Computed values

Sc$_3$Bi$_2$Se in P-3m1; anisotropic Eliashberg theory in r²SCAN; r2SCAN superconducting critical temperature from the anisotropic Eliashberg equations: 0.0 K